Simulation summary

Q: What does PBEsol+DMFT give for orthorhombic Ge1 Mn1 O2 (Cmc2_1) ((010) in-plane biaxial strain of -2%)?
A: The largest long-lived d-shell local moment in the paramagnetic state is 4.757 μB and the largest instantaneous d-shell magnetic moment is 4.783 μB.